Formula & Space group & Case & Method & Remark & Result \\
\hline
Br$_6$Cs$_2$Ir & Fm-3m & - & r2SCAN & - & ΔE$_f$ -1.2 eV per atom \\
AlGePo & R-3m & - & r2SCAN+rVV10 & - & atomic volume 30 Å³ per atom \\
RuSiY & Pnma & - & r2SCAN & - & signed spin polarisation of the current (majority +, minority −) 0.0 %; smallest principal plasma frequency 2.03 eV; largest principal value of the plasma frequency tensor 3.70 eV; resistivity–MFP product 16.8 10⁻¹⁶ Ω m²; resistivity times electron mean free path along the axis where the product is smallest 11.6 10⁻¹⁶ Ω m²; resistivity × electron MFP, worst axis 30.4 10⁻¹⁶ Ω m² \\
Nd2Ti2O5Se2 & I4/mmm & - & HSE06 & - & calculated density 5.72 g/cm³ \\
ClOSc & Pmmn & - & r2SCAN+D4 & - & calculated density 2.87 g/cm³; decomposition energy (negative if stable) 13 meV atom⁻¹ \\
Br$_3$Cl$_4$GaTe & Cm & - & r2SCAN+D4 & - & net magnetization 0.0 μB per atom \\
Ta2O3I4 & C2/m & - & r2SCAN+rVV10 & - & net magnetization 0.0 μB per atom \\
Au$_3$Th & P6$_3$/mmc & - & r2SCAN & - & ΔE$_f$ -0.7 eV per atom \\
Ca$_6$Ga$_7$Nb$_3$O$_{24}$ & R-3c & - & HSE06 & - & calculated E$_g$ 4.2 eV \\
RhTe & Pm-3m & wavelength: 633, thickness: 10 & PBEsol, for the best-conducting or the mean polarisation & - & lowest plasmon energy ħω_p (highest-conductivity or averaged polarization) 7.47 eV \\
PtTl & P6$_3$/mmc & - & r2SCAN & - & ΔE$_f$ -0.2 eV per atom \\
CrO$_3$Sr & P4/mmm & - & r2SCAN+rVV10 & - & net magnetization 0.0 μB per atom \\
BaO$_4$Sb$_2$ & P2$_1$/m & - & r2SCAN & - & calculated density 4.94 g/cm³; decomposition energy (negative if stable) -5 meV atom⁻¹; E$_{coh}$ 4.63 eV per atom \\
F$_6$InLuRb$_2$ & I4/m & - & r2SCAN+rVV10 & - & net magnetization 0.0 μB per atom \\
Cl$_4$S & Cmmm & - & HSE06 & - & calculated E$_g$ 1.0 eV \\
BiGa2Se4 & P4/nnc & - & r2SCAN+rVV10 & - & ΔE$_f$ -0.6 eV per atom \\
B$_3$Sc$_2$ & R-3m & - & r2SCAN & - & calculated density 3.52 g/cm³; decomposition energy (negative if stable) 11 meV atom⁻¹; E$_{coh}$ 6.13 eV per atom; density of states at the Fermi level 0.46 per eV per atom \\
K$_2$P$_2$Zr & Ibam & - & DD-r2SCANH with spin-orbit coupling & - & calculated E$_g$ 1.9 eV \\
RbTaO3 & R-3 & - & HSE06 & - & calculated direct gap E$_g$^dir 6.04 eV \\
O$_2$SmTl & R-3m & - & r2SCAN+rVV10 & 4f moments left out & net magnetization 0.0 μB per atom \\
CoCuNb$_4$ & P4/mcc & - & r2SCAN & - & calculated density 8.67 g/cm³; E$_{coh}$ 5.73 eV per atom; density of states at the Fermi level 1.134 per eV per atom \\
BP$_2$Rb$_3$ & C2/c & - & r2SCAN+rVV10 & - & Fröhlich polaron coupling constant α$_h$ of valence-band holes 5.03; large hole polaron binding energy 117.0 meV; mode-averaged longitudinal polar-optical phonon energy 22 meV; static dielectric constant used in the polaron calculation 7.8 \\
Ba$_2$NiSi$_3$ & P-62m & - & phonons alone in r2SCAN, at 300 K & - & electron mean free path λ at 300 K (r2SCAN) 5.1 nm \\
Ba3SrPb3Si & Imm2 & - & r2SCAN & - & atomic volume 38 Å³ per atom \\